Nb-Ru-Al compound Nb₅Ru₆Al (space group Immm, #71)
functional: DFT-r2SCAN
field gradient Vzz (Al): 0.47 ×10²¹ V/m²
field gradient's asymmetry (Al): 0.85
quadrupole coupling size (Al): 1.67 MHz
highest NQR line (Al): 0.453 MHz